Simulation summary

Crystal; Space group; System; Theory; Result
Zn2TeSe; I-42d, no. 122; wavelength: 1550; at 1550 nm, r²SCAN carried to HSE06's gap by Miller's rule; "max. d_eff (phase-matched, λ = 1550 nm) 0.00 pm/V; squared phase-matched non-linear coefficient over refractive index cubed at 1550 nm 0.00 pm²/V²; powder SHG coefficient at 1550 nm 25.88 pm/V; d_max (all polarizations parallel, 1550 nm) 35.35 pm/V"
PbIO3F; Pca21, no. 29; wavelength: 1550; at 1550 nm, r²SCAN carried to HSE06's gap by Miller's rule; "max. d_eff (phase-matched, λ = 1550 nm) 5.94 pm/V; squared phase-matched non-linear coefficient over refractive index cubed at 1550 nm 4.27 pm²/V²; powder SHG coefficient at 1550 nm 6.82 pm/V; maximum second-order NLO coefficient d with the second harmonic co-polarized with the 1550 nm pump 10.85 pm/V"
Zn2PCl; Pna21, no. 33; wavelength: 1550; at 1550 nm, r²SCAN carried to HSE06's gap by Miller's rule; "max. d_eff (phase-matched, λ = 1550 nm) 0.00 pm/V; squared phase-matched non-linear coefficient over refractive index cubed at 1550 nm 0.00 pm²/V²; powder SHG coefficient at 1550 nm 9.18 pm/V; maximum second-order NLO coefficient d with the second harmonic co-polarized with the 1550 nm pump 18.04 pm/V"
VTl3O4; P63, no. 173; wavelength: 1550; at 1550 nm, r²SCAN carried to HSE06's gap by Miller's rule; "max. d_eff (phase-matched, λ = 1550 nm) 0.00 pm/V; squared phase-matched non-linear coefficient over refractive index cubed at 1550 nm 0.00 pm²/V²; powder SHG coefficient at 1550 nm 6.44 pm/V; maximum second-order NLO coefficient d with the second harmonic co-polarized with the 1550 nm pump 15.46 pm/V"
BaPbTi2O6; R3m; wavelength: 1550; at 1550 nm, r²SCAN carried to HSE06's gap by Miller's rule; "max. d_eff (phase-matched, λ = 1550 nm) 6.39 pm/V; squared phase-matched non-linear coefficient over refractive index cubed at 1550 nm 3.14 pm²/V²; powder SHG coefficient at 1550 nm 10.41 pm/V; d_max (all polarizations parallel, 1550 nm) 18.49 pm/V"
TlAlTe2; I-42d; wavelength: 1550; at 1550 nm, r²SCAN carried to HSE06's gap by Miller's rule; "max. d_eff (phase-matched, λ = 1550 nm) 23.49 pm/V; squared phase-matched non-linear coefficient over refractive index cubed at 1550 nm 23.399 pm²/V²; powder SHG coefficient at 1550 nm 23.09 pm/V; d_max (all polarizations parallel, 1550 nm) 31.55 pm/V"